Computed values

With r2SCAN on HSE06 geometries, we obtain for the point defect Re_Al in corundum (Al2O3) (+1 charge state, S = 3/2, symmetry close to C3) a total aluminum spin population of 0.06 electrons, a total oxygen spin population of 0.72 electrons and a total rhenium spin population of 2.22 electrons. Calculations on O_i in a-In-Zn-O (In:Zn = 1:1) with HISS (remark: a learned potential made the glass; not checked against measurements; it may sooner change its charge at most sites; a lower hop is often missed) yield a standard deviation over sites of the lowest single-hop barrier (charge 0, the O-O bond passes to another pair of O) of 0.15 eV. Calculations on the (Hf_La–Sr_La) defect complex in A-La2O3 (charge +1, spin 1/2, about C1 symmetry, nucleus: La with 7 O at 2.33 to 2.75 Å, 2.66 Å from the atom with the most spin) with r2SCAN on HSE06 geometries (remark: a lower, rearranged state exists) yield a spin density integrated over the atom's Voronoi cell of 0.008 electrons. With LDA, we obtain for antipolar orthorhombic (Pbca) HfO2 co-doped with 3.12 cat.% Mg and 6.25 cat.% Nb (no applied stress, one SQS realization with cell contents Hf29Nb2MgO64) (remark: not checked against measurements) a ΔE relative to the polar Pca2_1 phase of -17.9 meV per formula unit. Calculations on atomic S adsorbed on bare monoclinic HfO2(-111) (θ = 0.76 nm⁻²) with ωB97M-V//r2SCAN+rVV10 (remark: not checked against measurements) yield an E_ads (negative for stable adsorption) of -2.58 eV. Calculations on the reaction Al(CH3)Cl2* → Al(CH3)Cl* + Cl* on Al/Co-terminated CoAl(110) precovered with 13.2 Al per nm² (0.91 nm² cell) with harmonic transition-state theory on RPBE//rev-vdW-DF2 (remark: a bond is so stretched that an adsorbate may be little more than its pieces; the saddle has no imaginary mode on a rigid slab; may be too fast, as any rise to the separated fragments isn't counted; a reactant or product has no intact minimum; further bonds break past the saddle) yield a lg(k_fwd/s⁻¹) at 200 °C of 10.9, a lg(k_fwd/s⁻¹) at 300 °C of 11.2 and a lg(k_fwd/s⁻¹) at 400 °C of 11.3. Calculations on an O atom (bonded to 2 In and 2 Zn; 2.86 Å from the defect) at an O vacancy holding one H (charge +1; as H on metal; the missing O was bonded to 2 In and 2 Zn; nearest metals Zn at 1.9 Å, In at 2.2 Å, In at 2.4 Å, Zn at 2.7 Å and Zn at 3.6 Å) in amorphous indium-zinc oxide (1:5 In:Zn) with HSE06 on r2SCAN geometries (remark: such values missed their lab check; a learned potential made the glass) yield a ¹⁷O quadrupole coupling constant (C_Q) of 2.55 MHz. With HSE06, we obtain for the (As_Ga–Va_Ga) defect complex in zinc-blende AsGa (F-43m) (charge 0, spin 1/2, about C1 symmetry, nucleus: As with 4 Ga at 2.45 to 2.47 Å, 4.05 Å from the atom with the most spin) (remark: probably depends on the cell's size; the isotropic part lacks core polarization; in a test radical the isotropic part was over 25% off the all-electron value) a ⁷⁵As isotropic hyperfine coupling constant a_iso of 20.0 MHz and an axial component T of the As-75 hyperfine tensor (A∥ = a_iso + 2T) of 16.1 MHz. Calculations on the etch step (*Si)SiH2F + H(g) → *Si• + SiH3F(g) (H• breaking the last Si-Si back bond) on H-covered Si(111) with one adatom bound to each topmost Si (computational cell spanning 1.15 nm² in the surface plane) with r2SCAN+rVV10 yield a zero-point energy correction to the adsorption energy prior to reaction of 0.01 eV and a zero-point correction ΔE_ZPE to the energy of reaction from isolated reactants to isolated products of 0.18 eV. With DD-RSH-CAM, we obtain for interstitial Ti in Mg3CdTe4 (P-43m) (an ordered alloy) (remark: a lower state may be missing; this method missed its lab check on levels) a zero-phonon energy for hole capture at a centre of charge +1 of 2.02 eV, a Franck–Condon shift for hole capture at charge +1 of 0.28 eV, an average phonon energy for hole capture in charge state +1 of 26 meV, a lower bound on the Huang–Rhys factor S for hole capture in charge state +1 of 10.5, a crossing-point barrier for nonradiative multiphonon hole capture by the center in charge state +1 of 2.73 eV and a peak emission energy Eem for hole capture at charge +1 (if radiative) of 1.74 eV. With r2SCAN, we obtain for an O atom (bonded to 3 Ga; 3.84 Å from the defect) at interstitial H (charge -1; as H on metal; nearest metals In at 1.7 Å, Ga at 2.6 Å, In at 2.7 Å, Ga at 2.8 Å and Zn at 2.8 Å) in In-Ga-Zn oxide (amorphous, 1:4:1 metal atomic ratio) (remark: such values missed their lab check; a learned potential made the glass; usually not the lowest form at this charge) a ¹⁷O quadrupole coupling constant (C_Q) of 5.76 MHz and an asymmetry parameter η of the electric field gradient tensor of 0.36. With r2SCAN with semicore states, we obtain for an O atom (bonded to 1 Ga and 2 Zn at 1.82 to 1.96 Å) in In-Ga-Zn oxide (amorphous, 1:2:1 metal atomic ratio) (quenched structure 6, no defects) (remark: such values missed their lab check; a learned potential made the glass) a ¹⁷O quadrupole coupling constant (C_Q) of 4.49 MHz. Calculations on the reaction of OH⁻ with SiF3-C2H5 in water that breaks the Si-C bond (cluster model of an as-made or post-plasma low-k film) (microsolvated by 3 extra waters, 1 mol/L etchant, associative route) with PBE0-D3(BJ)/SMD//B3LYP-D4 (remark: this method missed its lab check; the change with temperature is unreliable) yield a log10(k_Eyring/s⁻¹) per bond at 80 °C with 1 mol/L etchant of -7.7. With HSE06 ΔSCF, we obtain for an In atom (bonded to 5 O at 2.07 to 2.48 Å and 1 N at 2.12 Å; bonded to the added N; 0.3 Å into the amorphous InGaZnO4 from the interface) at an O vacancy with added N (charge +1; 1.6 Å into the amorphous SiO2 from the interface) in a stack of amorphous SiO2 on an amorphous InGaZnO4 substrate (structural model 2) (remark: atoms' shifts narrowly missed their lab check; one small model of the interface) a ΔBE(In 3d) vs. the interior mean of defect-free amorphous InGaZnO4 of 0.47 eV. With RPBE//r2SCAN+rVV10, we obtain for the reaction H2O → OH* + H* (dissociative adsorption) on bare Nb(110) (1.23 nm² cell) (remark: not checked against measurements) a ΔE_ads before reaction (negative if bound) of -0.22 eV and a product energy referenced to the separated reactants of -2.26 eV. With rev-vdW-DF2, we obtain for the band of the torsion of OH bonded to Si (mixed with the wag of NH2 bonded to N and Ru; one mode per cell) at the reacting site after the step O-Ru(EtCp)* + N2H4 → O-Ru(NHNH2)* + EtCpH (earlier: Ru(EtCp)(dmpd) binds at O-H and loses dmpd as Hdmpd; dmpd = 2,4-dimethylpentadienyl) on low-cristobalite SiO2(101) (single-silanol coverage: 4.9 nm⁻²) (cell covering 1.6 square nanometres) (remark: such values missed their lab check in r2SCAN+rVV10; the product may have lower forms) a harm. freq. of 935 cm-1. Calculations on the reaction in which H2O2 in water oxidizes the indium–arsenic bond of the InAs model cluster In(OH)2(H2O)-AsH2 (1 M etchant, +2 explicit H2O, multi-step oxidation) with ωB97M-V/SMD//B3LYP-D4 (remark: this method missed its lab check; probably too high, as this functional overestimates saddles with a long O-O bond; includes the metal's uptake of water; the metal may hold too few waters) yield a Gibbs free energy of TS2 (As–O bond formation, In–As and O–O bond cleavage, H transfer) relative to the separated reactants at 25 °C of 115.8 kJ/mol. With HSE06 on r2SCAN geometries, we obtain for an In atom (bonded to 5 O; 2.68 Å from the defect) at interstitial H (charge -1; as a hydroxyl; nearest metals In at 2.7 Å, Zn at 2.7 Å, Ga at 2.8 Å, Zn at 2.8 Å and Zn at 3.3 Å) in In-Ga-Zn oxide (amorphous, 5:1:6 metal atomic ratio) (remark: such values missed their lab check, which had only other elements; a learned potential made the glass; it may ionize in a larger cell; metals trap two of the electrons, and in HSE06 such forms are almost never as stable as charge +1) a quadrupole coupling constant C_Q of ¹¹⁵In of 113 MHz. With harmonic transition-state theory on rev-vdW-DF2, we obtain for HCOOH* → HCO* + OH* on CH2CHCH2-precovered Ru(0001) (2.9 CH2CHCH2/nm²) (1.02 nm² of surface per periodic cell) (remark: this method missed its lab check on clean surfaces' barriers) a lg(k_fwd/s⁻¹) at 200 °C of 10.5, a lg(k_fwd/s⁻¹) at 300 °C of 10.8 and a lg(k_fwd/s⁻¹) at 400 °C of 11.0. With r2SCAN+rVV10, we obtain for N2H4 on clean Al(111) (adsorbed without dissociation, 0.91/nm²) a length of the shortest adsorbate-to-surface N-Al bond of 2.09 Å, a largest change in d(N–N) from the free to the adsorbed molecule of 0.030 Å and a largest Δr(N–H) upon adsorption of 0.011 Å. With rev-vdW-DF2, we obtain for the reaction RhO(MeCp)* → RhO* + (MeCp)* on Rh(100) a r(Rh···C) of the scissile bond in the transition structure of 2.85 Å, a magnitude of the TS imaginary frequency with the slab atoms held fixed of 85 cm-1, a transition-state net Bader charge of the adsorbate of -0.76 e and a ZPE difference between transition state and initial state of -0.02 eV. Calculations on Ti on Ga's site in CuAu-I ordered InGaAs2 (P-4m2) (net spin 0 μB at charge +1 and 1 μB at charge 0) with HISS (remark: a lower electronic state was found; one charge would lose its carrier to a band; such values missed their lab check) yield a 0 K emission peak width (FWHM) for capture of a CBM electron by the +1 charge state of 0.16 eV. With HISS, we obtain for an O vacancy with added 2 H near the interface of SiO2 on Si(001) (model 3) (a-SiO2 side of interface 1, d = 5.6 Å) (remark: one site in one model; one charge is only metastable; the passivant doesn't stay bonded at the defect; includes a wider rearrangement of the stack; its depth differs with its charge; the same calculation in HSE06 missed its lab check) a defect level (+2/0) above EV of silicon of -1.40 eV. With r2SCAN with a full core hole, we obtain for an O atom (neighbours Ga at 1.84 Å (which has 4 O), Zn at 1.90 Å (4 O), Zn at 1.96 Å (4 O)) in amorphous Ga-Zn oxide (Ga:Zn = 1:1) (defect-free, quenched sample 5, 1 eV broadening, energy scale calibrated to ZnO's measured peak) (remark: such values missed their lab check; a learned potential made the glass) an O K-edge absorption onset at a cross section of 0.25 Mb of 532.07 eV, a center of mass of the O K-edge XAS spectrum between 528 and 548 eV of 538.59 eV, an energy of the 1st of 3 peaks in the oxygen K-edge X-ray absorption spectrum of 535.8 eV, an energy position of oxygen K-edge XANES peak 2 of 3 of 537.5 eV and an O K-edge XAS peak energy E_peak (3rd of 3) of 547.0 eV.